With PBE, we obtain for luzonite AlGa3As4 a formation energy per atom of -0.38 eV per atom.

Calculations on the B2 HfCo(110) surface (Pm-3m) (11.2 Å thick film) with PBE (remark: doubtful) yield a net magnetization of 0.00 μ_B/atom.

Calculations on Sn substituting for Ta (site 1 of 3) in Ta3NbC3 (R3m) (16.7% Sn) with PBE (remark: doubtful: the average over energy may be far from the value at the Fermi level itself, and can even change the other way) yield a DOS near E_F (about ±0.4 eV) of 0.366 states/eV per atom.

Calculations on the tetragonal V2CN(110) surface (P4/mmm) (8.3 Å thick film) with LDA yield a γ_surf of 1.65 J/m^2.

Calculations on the orthorhombic Zn2SSe(010) surface (Pmc2_1) (20.2 Å thick film) with PBEsol yield a γ_surf of 0.40 J/m^2.

With LDA, we obtain for hexagonal WTiC2 (P-6m2) a DOS near E_F (about ±0.4 eV) of 0.395 states/eV per atom.

Calculations on Au substituting for Pt in PtO (P42/mmc) (1 in 16) with SevenNet-0 (machine-learned potential) yield a substitutional energy of 0.64 eV.

With MACE-MPA-0 (machine-learned potential), we obtain for the (110) surface of SrCaTe2 (P4/mmm) (19.4 Å film) a γ_surf of 0.29 J/m^2.

With WC, we obtain for a carbon-on-nitrogen substitution (next to 1 Ti and 5 Zr) in tetragonal Zr2Ti3N5 (I4/mmm) (doped with 10% carbon) a DOS near E_F (about ±0.4 eV) of 0.397 states/eV per atom.

Calculations on a neutral Bi-on-Sb antisite in a sheet of Bi2Sb2SeTe5 (20-atom cell) with PBE0@PBE yield an ionization energy of 5.73 eV.

With r2SCAN, we obtain for NbWO4 (F222) a DOS near E_F (about ±0.4 eV) of 0.227 states/eV per atom.

With PBE, we obtain for MnNiTe2 (P-3m1) a mean atomic volume of 20.4 Å3/atom.

With PBE, we obtain for a phosphorus-on-nitrogen substitution in WC-type NbN (-0.5% biaxial strain in the (0001) plane, 1/27 doping) a substitutional energy of 2.80 eV.

Calculations on the trigonal NbMo2(0001) surface (P-3m1) (14.0 Å thick film) with PBE yield a vacuum work function of 3.90 eV.

Calculations on a two-dimensional (2D) nanosheet of CdI2-type VTe2 (4-layer slab) with LDA yield a net magnetization of 0.20 μ_B/atom.

Calculations on the trigonal CdZnSe2(11-20) surface (P3m1) (6.3 Å thick film) with PBE yield a γ_surf of 0.24 J/m^2.